## Al$_8$CoCu$_2$ in C2/m
vdW-DF-C09 results
remark: doubtful: it includes the strain energy of another functional's geometry
energy of formation: -0.1 eV/atom

## BaTeSe2 in P4mm, Bi substituting for Se, 3.12% Bi
r²SCAN results
remark: doubtful
density of states within about 0.4 eV of the Fermi level: 0.207 states/eV per atom

## FHfS$_2$Tl(100) in P2$_1$/m, thickness t = 15.0 Å
r²SCAN results
ionization energy: 6.3 eV

## PbSiSr in Pnma
r²SCAN results
energy of formation: -0.3 eV/atom

## N$_4$RuTiZr$_2$ in P2$_1$/m
r²SCAN results
shortest distance between two atoms: 2.067 Å

## InPd$_3$Sn$_4$Sr$_2$ in P$\bar{4}$m2, neutral Sn vacancy (V$_{Sn}$) (site 3 of 3), periodic cell with 30 atoms
r2SCAN+D3(BJ) results
density of states within about 0.4 eV of the Fermi level: 0.450 states/eV per atom

## BaCu$_2$GaS$_4$ in I$\bar{4}$2m
PBEsol results
density of states within about 0.2 eV of the Fermi level: 0.454 states/eV per atom
shear modulus (Hill average): 23.17 GPa
Young's modulus (Hill average): 62.28 GPa
elastic constant C11: 116.2 GPa
elastic constant C12: 75.06 GPa
elastic constant C13: 48.71 GPa

## beta-C$_2$NiO$_4$, neutral Ni vacancy (V$_{Ni}$), periodic cell with 28 atoms
r²SCAN results
remark: not the ground state
mean outward shift of the defect site's first shell of neighbours: 0.131 Å
largest shift of a host atom: 0.200 Å

## N$_4$Ti$_3$Zr in I4/mmm, B at the N position (B$_{N}$) (next to 4 Ti and 2 Zr), 1/16 substitution
HSE06 results
density of states within about 0.4 eV of the Fermi level: 0.276 states/eV per atom

## GaRu$_3$Sc$_4$ in R$\bar{3}$m, neutral Sc vacancy (V$_{Sc}$) (next to 1 Ga, 7 Ru and 6 Sc), 32-atom supercell, elemental reference states
PBEsol results
remark: doubtful
defect formation energy: 2.3 eV

## RuSn$_4$Zn in I4/mcm, neutral Sn on the Zn site (Sn$_{Zn}$), 24-atom supercell, elemental reference states
r2SCAN+SOC results
remark: doubtful: it includes the strain energy of another functional's geometry
defect formation energy: 1.7 eV

## SrMgPdAg in R3m, (11-20) surface, 11.5 Å film
HISS+SOC results
density of states within about 0.2 eV of the Fermi level: 0.399 states/eV per atom

## Al$_4$GaN$_5$ in I4/m, Hg at the Ga position (Hg$_{Ga}$), 1/4 substitution
r²SCAN results
lattice constant a: 6.533 Å
lattice constant c: 4.091 Å
mean distance from the doped site to its 6 nearest neighbours: 2.220 Å
change in volume per atom: 3.062 %

## AsCsZn in P6$_3$/mmc, neutral interstitial F atom (F$_{i}$), 24-atom supercell, elemental reference states
LDA results
remark: doubtful: it includes the strain energy of another functional's geometry
defect formation energy: -4.0 eV

## Nb2WSi3C6 in P3m1, Sn substituting for C (site 1 of 6), 1 in 24
PBEsol results
density of states within about 0.4 eV of the Fermi level: 0.314 states/eV per atom

## SbTe in P$\bar{3}$m1, Be at the Sb position (Be$_{Sb}$) (site 2 of 3), 1/18 substitution
optPBE-vdW results
substitution energy: 0.3 eV

## Se$_8$Sn$_3$Zr in P2/m, isolated sheet, number of layers: 1
HSE06+D3 results
cleavage energy: 0.2 J/m2

## CdSn$_3$Te$_4$ in P4/mmm, Cu at the Sn position (Cu$_{Sn}$) (site 1 of 2), 1/12 substitution
LDA results
density of states within about 0.4 eV of the Fermi level: 0.300 states/eV per atom

## AlCdIn$_6$Mg$_8$ in I4/mmm
PBEsol results
density of states within about 0.4 eV of the Fermi level: 0.385 states/eV per atom
energy of mixing from Mg4In3Cd and Mg4In3Al in the P4/mmm structure: 3.284 meV/atom

## Ir$_4$La$_2$P$_3$Ti in P$\bar{4}$m2, neutral interstitial Ar atom (Ar$_{i}$), periodic cell with 30 atoms
r²SCAN results
density of states within about 0.4 eV of the Fermi level: 0.494 states/eV per atom

## Fe$_2$SiTi in Fm$\bar{3}$m
r²SCAN results
volume: 11 Å³/atom

## Ge$_2$YZn$_2$(001) in Cmcm, thickness t = 4.0 Å
PBEsol results
work function: 4.3 eV

## AuIr$_2$Zn$_3$ in P4/mmm
PET-MAD-S 1.6 (machine-learned potential) results
shear modulus (Hill average): 69.22 GPa
Young's modulus (Hill average): 183.1 GPa
elastic constant C11: 229.1 GPa
elastic constant C12: 148.3 GPa
elastic constant C13: 133.4 GPa
elastic constant C33: 262.6 GPa

## CaCuBi in P4/nmm
LDA results
energy of formation: -0.5 eV/atom